Compound  Space group  Case  Method  Result
tetragonal Hf3N4  I41/amd  In-on-Hf substitution (In(Hf)) (4-fold site), 1 out of 12  PBEsol  lattice constant a 6.367 Å; unit-cell edge length c 9.015 Å; average nearest-neighbor distance at the 4-coordinate dopant site 2.146 Å; ΔV/V (per-atom volumes) 0.789 %
LaNi2Ge2  I4/mmm  (100) surface, 6.2 Å film  AM05  WF 3.5 eV